First-principles data

initially bare Ge(100), with buckled dimers (p(2×2)), then modified (added F: 15.6 per nm²), recoil ejection of F from the surface, kick along the outward normal to the F atom, which has 1 F-Ge bond to the surface and is outermost, 1.28 nm² cell at 0 K, one trajectory after a recoil of 6.694 eV by r2SCAN molecular dynamics → force on F at 6.74 fs (positive back toward the surface) 3.48 eV/Å, force on F at 14.52 fs (positive back toward the surface) 3.15 eV/Å, force on F at 23.94 fs (positive back toward the surface) 2.00 eV/Å, force on F at 35.11 fs (positive back toward the surface) 1.06 eV/Å, force on F at 47.77 fs (positive back toward the surface) 0.58 eV/Å, force on F at 63.93 fs (positive back toward the surface) 0.35 eV/Å